DFT results

Crystal & Functional & Remark & Allen-Feldman thermal conductivity at 300 K [W/(m K)] & Thermal diffusivity at 300 K [mm²/s] \\
\hline
amorphous Sb27Ge21As14S38 & r2SCAN+rVV10 & a learned potential made the glass; this method failed its lab check; its conductivities tend to be low & 0.176 & 0.123 \\
amorphous titanium tantalum silicon barium oxide (Ti0.42Ta0.4Si0.11Ba0.07O2.13) & r2SCAN+rVV10 & a learned potential made the glass; this method failed its lab check; its conductivities tend to be low & 0.750 & 0.331 \\
a-Sb-Ge-Te-Se (26 at.% Ge, 24 at.% Te and 21 at.% Se, balance Sb) & r2SCAN+rVV10 & a learned potential made the glass; this method failed its lab check; its conductivities tend to be low & 0.163 & 0.125 \\
a-Hf-Al-Ti-O (cation ratio Hf:Al:Ti = 76:16:8) & r2SCAN+rVV10 & a learned potential made the glass; this method failed its lab check; its conductivities tend to be low & 0.845 & 0.332 \\
a-Al-Mg-O (cation ratio Al:Mg = 87:13) & r2SCAN+rVV10 & a learned potential made the glass; this method failed its lab check; its conductivities tend to be low & 1.52 & 0.615 \\
amorphous aluminum silicon hafnium zirconium oxide (Al0.65Si0.16Hf0.1Zr0.09O1.675) & r2SCAN+rVV10 & a learned potential made the glass; this method failed its lab check; its conductivities tend to be low & 1.09 & 0.460 \\
amorphous aluminum hafnium yttrium oxide (Al0.66Hf0.24Y0.1O1.62) & r2SCAN+rVV10 & a learned potential made the glass; this method failed its lab check; its conductivities tend to be low & 1.00 & 0.412 \\
a-Se-Ge (47 at.% Ge, balance Se) & r2SCAN+rVV10 & a learned potential made the glass; this method failed its lab check; its conductivities tend to be low & 0.196 & 0.134 \\
amorphous hafnium barium scandium oxide (Hf0.6Ba0.35Sc0.05O1.625) & r2SCAN+rVV10 & a learned potential made the glass; this method failed its lab check; its conductivities tend to be low & 0.602 & 0.285 \\
amorphous zirconium niobium germanium tellurium oxide (Zr0.69Nb0.21Ge0.05Te0.05O2.105) & r2SCAN+rVV10 & a learned potential made the glass; this method failed its lab check; its conductivities tend to be low & 0.952 & 0.390 \\
amorphous Ge26Se56Te18 & r2SCAN+rVV10 & a learned potential made the glass; this method failed its lab check; its conductivities tend to be low & 0.128 & 0.105 \\
a-ITO (In:Sn = 70:30) & r2SCAN+rVV10 & a learned potential made the glass; this method failed its lab check; its conductivities tend to be low & 0.749 & 0.307 \\
a-Si0.5C0.5:H (24 at.% H, density 2.109 g/cm³) & r2SCAN+rVV10 & a learned potential made the glass; this method failed its lab check; its conductivities tend to be low & 0.826 & 0.468 \\
a-Sb-Te (47 at.% Te, balance Sb) & r2SCAN+rVV10 & a learned potential made the glass; this method failed its lab check; its conductivities tend to be low & 0.162 & 0.139 \\
amorphous tin gallium zinc oxide (Sn0.57Ga0.33Zn0.1O1.735) & r2SCAN+rVV10 & a learned potential made the glass; this method failed its lab check; its conductivities tend to be low & 0.850 & 0.334 \\
a-Ge-Te-Sb (33 at.% Te and 32 at.% Sb, balance Ge) & r2SCAN+rVV10 & a learned potential made the glass; this method failed its lab check; its conductivities tend to be low & 0.165 & 0.127 \\
amorphous Bi56Ta44 oxide & r2SCAN+rVV10 & a learned potential made the glass; this method failed its lab check; its conductivities tend to be low & 0.585 & 0.276 \\
a-ZTO (Zn:Sn = 58:42) & r2SCAN+rVV10 & a learned potential made the glass; this method failed its lab check; its conductivities tend to be low & 0.817 & 0.308 \\
a-Si-N-O (17 at.% N and 9 at.% O, balance Si, density 2.383 g/cm³) & r2SCAN+rVV10 & a learned potential made the glass; this method failed its lab check; its conductivities tend to be low & 0.751 & 0.432 \\
amorphous Al53Hf47 oxynitride with 42% N & r2SCAN+rVV10 & a learned potential made the glass; this method failed its lab check; its conductivities tend to be low & 0.840 & 0.345 \\
amorphous yttrium zirconium hafnium tantalum oxide (Y0.65Zr0.19Hf0.1Ta0.06O1.705) & r2SCAN+rVV10 & a learned potential made the glass; this method failed its lab check; its conductivities tend to be low & 0.915 & 0.383 \\
amorphous yttrium silicon boron aluminum oxide (Y0.35Si0.3B0.27Al0.08O1.65) & r2SCAN+rVV10 & a learned potential made the glass; this method failed its lab check; its conductivities tend to be low & 0.744 & 0.343 \\
amorphous zirconium tantalum oxide (Zr0.65Ta0.35O2.175) & r2SCAN+rVV10 & a learned potential made the glass; this method failed its lab check; its conductivities tend to be low & 0.895 & 0.365 \\
amorphous aluminum strontium oxide (Al0.75Sr0.25O1.375) & r2SCAN+rVV10 & a learned potential made the glass; this method failed its lab check; its conductivities tend to be low & 0.943 & 0.439 \\
amorphous Sn76Zn14In10 oxide & r2SCAN+rVV10 & a learned potential made the glass; this method failed its lab check; its conductivities tend to be low & 0.838 & 0.331 \\
a-SiB1.406N0.719 (density 2.459 g/cm³) & r2SCAN+rVV10 & a learned potential made the glass; the alloy has partly unmixed; this method failed its lab check; its conductivities tend to be low & 0.978 & 0.473 \\
amorphous Ag21Sb7S72 & r2SCAN+rVV10 & a learned potential made the glass; this method failed its lab check; its conductivities tend to be low & 0.202 & 0.123 \\
a-SiLaZrON (20.2 at.% Si, 11.2 at.% La, 7.4 at.% Zr, 39.8 at.% O and 21.4 at.% N) & r2SCAN+rVV10 & a learned potential made the glass; this method failed its lab check; its conductivities tend to be low & 0.725 & 0.348 \\
a-Hf-Ti-O (cation ratio Hf:Ti = 75:25) & r2SCAN+rVV10 & a learned potential made the glass; this method failed its lab check; its conductivities tend to be low & 0.872 & 0.337 \\
a-Ge-Te-Si (35 at.% Te and 27 at.% Si, balance Ge) & r2SCAN+rVV10 & a learned potential made the glass; this method failed its lab check; its conductivities tend to be low & 0.175 & 0.130 \\
a-Si:H (23 at.% H, density 2.113 g/cm³) & r2SCAN+rVV10 & a learned potential made the glass; this method failed its lab check; its conductivities tend to be low & 0.580 & 0.343 \\
a-Se-Te-Ge-Si (25 at.% Te, 24 at.% Ge and 10 at.% Si, balance Se) & r2SCAN+rVV10 & a learned potential made the glass; this method failed its lab check; its conductivities tend to be low & 0.140 & 0.114 \\